Simulation summary

CH$_3$CH$_2$I on Mo(110) by r²SCAN+rVV10//rev-vdW-DF2 (remark: the same calculation in rev-vdW-DF2 missed its lab check on binding energies) => harmonic free energy of adsorption at 10 Pa (200 °C) -0.35 eV, harmonic free energy of adsorption at 10 Pa (300 °C) -0.11 eV, harmonic free energy of adsorption at 10 Pa (400 °C) 0.13 eV